{"formula": "B3 Br1 La2", "sg": "P6̄m2", "case": "r2SCAN lattice parameters and atomic positions", "xc": "HSE06", "(ρ₀λ)_a, constant mean free path [×10⁻¹⁶ Ω m²]": 45.2, "(ρ₀λ)_c, constant mean free path [×10⁻¹⁶ Ω m²]": 48.8, "ρλ product (constant mean free path, from the direction-averaged conductivity) [×10⁻¹⁶ Ω m²]": 46.3}
{"formula": "fluorite-type AuGa₂", "xc": "r2SCAN+SOC", "remark": "not checked against measurements", "ρ₀ × λ, isotropic constant electron mean free path [×10⁻¹⁶ Ω m²]": 11.3}
{"formula": "Cu1 Sr1", "sg": "P6₃/mmc", "case": "r2SCAN lattice parameters and atomic positions", "xc": "r2SCAN+SOC", "remark": "without dispersion, so weakly bound layers or chains may lie too far apart", "(ρ₀λ)_a, constant mean free path [×10⁻¹⁶ Ω m²]": 19.9, "(ρ₀λ)_c, constant mean free path [×10⁻¹⁶ Ω m²]": 19.7, "ρλ product (constant mean free path, from the direction-averaged conductivity) [×10⁻¹⁶ Ω m²]": 19.8}
{"formula": "B1 lanthanum monosulphide", "case": "r2SCAN lattice parameters and atomic positions", "xc": "LAK", "remark": "without dispersion, so weakly bound layers or chains may lie too far apart", "ρ₀ × λ, isotropic constant electron mean free path [×10⁻¹⁶ Ω m²]": 11.4}
{"formula": "LuAuIn", "sg": "P-62m", "case": "r2SCAN structure", "xc": "HSE06", "(ρ₀λ)_a, constant mean free path [×10⁻¹⁶ Ω m²]": 67.4, "(ρ₀λ)_c, constant mean free path [×10⁻¹⁶ Ω m²]": 10.7, "ρλ product (constant mean free path, from the direction-averaged conductivity) [×10⁻¹⁶ Ω m²]": 24.4}
{"formula": "Rh", "sg": "Fm-3m", "case": "r2SCAN structure", "xc": "HSE06", "ρ₀ × λ, isotropic constant electron mean free path [×10⁻¹⁶ Ω m²]": 3.58}
{"formula": "B1 Pd2", "sg": "Pnnm", "xc": "LAK", "remark": "not checked against measurements", "(ρ₀λ)_a, constant mean free path [×10⁻¹⁶ Ω m²]": 13.1, "ρ₀λ product along b (constant mean free path approximation) [×10⁻¹⁶ Ω m²]": 7.77, "(ρ₀λ)_c, constant mean free path [×10⁻¹⁶ Ω m²]": 23.2, "directionally averaged resistivity–mean free path product, constant-λ approximation [×10⁻¹⁶ Ω m²]": 12.1}
{"formula": "Ga2 Ir1 Li1", "sg": "Fm3̄m", "case": "r2SCAN lattice parameters and atomic positions", "xc": "r2SCAN+SOC", "ρ₀ × λ, isotropic constant electron mean free path [×10⁻¹⁶ Ω m²]": 8.67}
{"formula": "Lu1 Rh1", "sg": "Pm3̄m", "case": "r2SCAN lattice parameters and atomic positions", "xc": "LAK", "ρ₀ × λ, isotropic constant electron mean free path [×10⁻¹⁶ Ω m²]": 16.1}
{"formula": "Lu7 Te1", "sg": "Cmcm", "case": "crystal structure from r²SCAN, cell edges a, b, c in order of increasing length", "xc": "HSE06", "remark": "a lower, magnetic state may exist", "(ρ₀λ)_a, constant mean free path [×10⁻¹⁶ Ω m²]": 11.8, "ρ₀λ product along b (constant mean free path approximation) [×10⁻¹⁶ Ω m²]": 72.7, "(ρ₀λ)_c, constant mean free path [×10⁻¹⁶ Ω m²]": 81.1, "ρλ product (constant mean free path, from the direction-averaged conductivity) [×10⁻¹⁶ Ω m²]": 27.0}
{"formula": "Al1 Lu1", "sg": "Pbcm", "case": "after r2SCAN structural relaxation, unit cell with c < a < b", "xc": "r2SCAN+SOC", "(ρ₀λ)_a, constant mean free path [×10⁻¹⁶ Ω m²]": 30.5, "ρ₀λ product along b (constant mean free path approximation) [×10⁻¹⁶ Ω m²]": 30.8, "(ρ₀λ)_c, constant mean free path [×10⁻¹⁶ Ω m²]": 16.9, "ρλ product (constant mean free path, from the direction-averaged conductivity) [×10⁻¹⁶ Ω m²]": 24.1}
{"formula": "Ga1 P1 Pt5", "sg": "P4/mmm", "case": "r2SCAN lattice parameters and atomic positions", "xc": "LAK", "remark": "the lattice has imaginary phonons at 295 K in one or more functionals", "(ρ₀λ)_a, constant mean free path [×10⁻¹⁶ Ω m²]": 40.7, "(ρ₀λ)_c, constant mean free path [×10⁻¹⁶ Ω m²]": 31.2, "ρλ product (constant mean free path, from the direction-averaged conductivity) [×10⁻¹⁶ Ω m²]": 37.0}